Simulation summary

Crystal & System & Theory & Remark & Electric quadrupole coupling constant C_Q of the O-17 nucleus [MHz] \\
\hline
amorphous InGaZnO4 of low density (5.24 g/cm³) & O atom (bonded to 2 In and 1 Ga; 3.11 Å from the defect) at an O vacancy holding one H (charge +1; as H on metal; the missing O was bonded to 1 In, 1 Ga and 1 Zn; nearest metals Ga at 1.6 Å, Zn at 2.1 Å, In at 2.5 Å, Zn at 3.0 Å and In at 3.6 Å) & LAK on r2SCAN geometries & such values missed their lab check; a learned potential made the glass & 5.21 \\